Compound & Space group & System & Method & Result \\
\hline
B20 RuGe & P213 & +0.75% biaxial strain in the (001) plane & MACE-MPA-0+D3(BJ) (machine-learned potential) & energy relative to the unstrained structure 1.364 meV/atom; average of the two in-plane principal stresses (tension taken as positive) 2.025 GPa \\
Ge$_5$Si & Imm2 & biaxially strained by +1.5% in the (001) plane, cell otherwise fixed & PET-OMAD-S (machine-learned potential) & energy relative to the unstrained structure 4.747 meV/atom; average of the two in-plane principal stresses (tension taken as positive) 2.204 GPa \\
CsKPdBr$_4$ & Pmmm & sheared by +2.25% between the [100] and [010] axes & PET-OMat-S (machine-learned potential) & energy relative to the unstrained structure 0.232 meV/atom; shear stress τ 0.078 GPa \\
Ge3Sb2S3Te3 & Cm & +1.5% biaxial strain in the (100) plane & DFT (PBEsol) & energy relative to the unstrained structure 2.419 meV/atom; average of the two in-plane principal stresses (tension taken as positive) 1.068 GPa \\